Stillinger-Weber (force field) predicts that Cd6SeTe5 (space group R3) has a cell volume per atom of 32.9 Å³ per atom. MACE-MPA-0 (machine-learned potential) gives ordered Mg0.75Zn0.25O (space group Pm) a cell volume per atom of 12.2 Å³ per atom. DFT-PBEsol predicts that WC-type HfS has a cell volume per atom of 16.6 Å³ per atom. HSE06+D3 gives YSeCl (space group Pmmn) a cell volume per atom of 29.2 Å³ per atom. OFR2 predicts that PdFeSc2 (space group P4/mmm) has a cell volume per atom of 16.0 Å³ per atom. DFT-r2SCAN gives Pb6Se5Te (space group C2/m) a cell volume per atom of 30.4 Å³ per atom. PET-OMat-S+D3(BJ) (machine-learned potential) gives Sc2SbAsO6 (space group R3m) (-0.8% biaxial strain in the (10-10) plane) a cell volume per atom of 14.6 Å³ per atom. GFN1-xTB (tight binding) predicts that RuCo2NiSi8 (space group P4/mmm) (+3% biaxial strain in the (001) plane) has a cell volume per atom of 14.8 Å³ per atom.